activated complex in the gas-phase addition reaction between WO2Cl2 and HBr that gives WO(OH)BrCl2, on the singlet potential energy surface; ωB97X-D3(BJ); breaking H–Br bond length: 1.67 Å; breaking-bond H-Br MBO: 0.54; W···Br separation in the nascent bond: 2.93 Å; MBO of the forming W–Br bond: 0.41; H···O separation in the nascent bond: 1.26 Å; MBO of the forming H–O bond: 0.38
gas-phase protonolysis TS for TaBr5 + CH3SH → Ta(CH3S)Br4 + HBr, on the singlet potential energy surface; ωB97X-D3(BJ); H···Br separation in the nascent bond: 1.51 Å; MBO of the forming H–Br bond: 0.73
the transition state of the gas-phase protolysis SiBr3OH + H2O → SiBr2(OH)2 + HBr, singlet path; ωB97X-D3(BJ); H···Br separation in the nascent bond: 2.00 Å; MBO of the forming H–Br bond: 0.27